| Crystal | Space group | Functional | Remark | Electron effective mass m* [m0] |
|---|---|---|---|---|
| In4SiCS2 | I-42m | r²SCAN | - | 0.09 |
| NbO5V | P21/m | r²SCAN+D3(BJ) | - | 2.06 |
| CdLi2S4Si | I-4 | LDA | - | 0.35 |
| ordered Mg0.25Zn0.75Se0.25Te0.75 | Pmm2 | GAM | - | 0.10 |
| chalcopyrite BeN2Si | I-42d | HSE06 | - | 0.34 |
| InGa5TeSe2S3 | Cm | rev-vdW-DF2 | - | 0.14 |
| CaCuFTe | P4/nmm | PBEsol | - | 0.24 |
| Mg6Se4TeS | Cm | SCAN | - | 0.23 |
| ordered Pt2AgSe0.5S2.5 | Cm | r²SCAN | doubtful | 0.23 |
| wolframite-type GaTaO4 | P2/c | r²SCAN | - | 0.92 |
| As2OS2 | C2/m | SOGGA | - | 0.47 |
| ordered ZrS1.5Se0.5 | Pmn21 | mBEEF | - | 0.77 |